First-principles data

compound & space group & functional & volume [Å³/atom] \\
\hline
rhombohedral Li$_{2}$ZrMoO$_{6}$ & R3 & GGA-PBE & 11.0 \\
hexagonal NbSSe & P6$_{3}$mc & rev-vdW-DF2 & 20.6 \\
monoclinic ordered Sn$_{0.5}$Ge$_{0.5}$Bi$_{2}$Te$_{4}$ & Cm & rev-vdW-DF2 & 33.4 \\
tetragonal ordered In$_{0.25}$Ga$_{0.25}$Al$_{0.5}$N & I-4 & SevenNet-l3i5 (machine-learned potential) & 12.1 \\